Computed values

r2SCAN+rVV10 run on Si(100)-(2×1) with 0.5 ML NH2 and 0.5 ML H (one of each on every dimer, NH2 all on one side of the row), band of the symmetric C-H stretch of CH3 bonded to N (3 modes per cell) at the reacting site after the step N-H* + Hf(NEtMe)4 → N-Hf(NEtMe)3* + HNEtMe, 1.2 nm² cell (remark: not checked against measurements; the product may have lower forms) finished: infrared intensity (per cell, field normal to the surface) = 98 km/mol
rev-vdW-DF2 run on amorphous SiO2 slab bearing 4.1 OH per square nanometer of surface, band of the Si-O stretch of OH bonded to Si (mixed with the Si-O stretch of O bonded to Ru and Si; the higher in wavenumber of 2 such; one mode per cell) at the reacting site before the step O-H* + O-Ru(EtCp)* → (O)2Ru* + EtCpH (earlier: Ru(EtCp)(dmpd) binds at O-H and loses dmpd as Hdmpd; dmpd = 2,4-dimethylpentadienyl), 1.5 nm² cell (remark: not checked against measurements; one small patch, and a learned potential made the glass) finished: infrared intensity (per cell, field normal to the surface) = 100 km/mol
rev-vdW-DF2 run on hydroxylated monoclinic ZrO2(001), with 7.5 bridging OH per nm², band of the umbrella of CH3 bonded to Si (3 modes per cell) at the reacting site after the step O-H* + SiMe3(NMe2) → O-SiMe3* + HNMe2, 1.1 nm² cell (remark: not checked against measurements; the product may have lower forms) finished: infrared intensity (per cell, field normal to the surface) = 16 km/mol
r2SCAN+rVV10 run on uncovered (0001) face of ruthenium, band of the rock of CH3 bonded to Ru and Si (the 2nd highest in wavenumber of 3 such; one mode per cell) at the reacting site before the step SiMe3* → SiMe2* + Me* (earlier: SiMe3(NMe2) dissociates at its bond to NMe2), 1.0 nm² cell (remark: not checked against measurements) finished: infrared intensity (per cell, field normal to the surface) = 0.0 km/mol
rev-vdW-DF2 run on amorphous InGaZnO4 with 6.9 OH per nm², band of the C-C stretch of CH3 bonded to C (mixed with the twist of SiH2 bonded to N and O; Si-N stretch of NH bonded to C and Si; the 3rd highest in wavenumber of 4 such; one mode per cell) at the reacting site before the step O-SiH2(NHtBu)* + H2O → O-SiH2(OH)* + tBuNH2 (earlier: SiH2(NHtBu)2 binds at O-H and loses NHtBu as tBuNH2), 1.2 nm² cell (remark: not checked against measurements; one small patch, and a learned potential made the glass) finished: infrared intensity (per cell, field normal to the surface) = 4.2 km/mol
r2SCAN+rVV10 run on β-Si3N4(0001) with 6.0 NH2/nm² and 6.0 NH/nm², band of the twist of NH2 bonded to Hf and Si (mixed with the wag of NH2 bonded to Hf and Si; 2 modes per cell) at the reacting site before the step N-HfCl3* + N2H4 → N-HfCl2(NHNH2)* + HCl (earlier: HfCl4 binds at N-H and loses Cl as HCl), 1.5 nm² cell (remark: not checked against measurements) finished: infrared intensity (per cell, field normal to the surface) = 16 km/mol
DFT (PBEsol) run on hydroxylated m-HfO2(-111) with 2.3 terminal and 2.3 bridging OH groups per nm², band of the Si-O stretch of O bonded to Hf and Si (one mode per cell) at the reacting site after the step O-H* + SiMe3Cl → O-SiMe3* + HCl, 1.3 nm² cell (remark: not checked against measurements; the product may have lower forms) finished: infrared intensity (per cell, field normal to the surface) = 240 km/mol
DFT (PBEsol) run on cubic (zinc-blende) ZnS(110) with H2S adsorbed two-thirds molecularly and one-third dissociatively as SH and H, at one molecule per surface Zn site, band of the torsion of SH2 bonded to Zn (one mode per cell) at the reacting site before the step S-H* + HfCl4 → S-HfCl3* + HCl, 1.2 nm² cell (remark: not checked against measurements) finished: infrared intensity (per cell, field normal to the surface) = 3.0 km/mol